Calculated properties

Calculations on Cr1 Pt7 (Fm$\bar{3}$m) with PET-OMat-S (machine-learned potential) yield a volume per atom of 15.3 Å³/atom.